First-principles data

crystal  symmetry  system  functional  volume per atom [A^3/atom]
tetragonal indium gallium phosphide In2GaP3  I-4m2  -  LDA  23.0
BaPbOS  R3m  +1% uniaxial strain along [0001]  MACE-MPA-0 (machine-learned potential)  25.1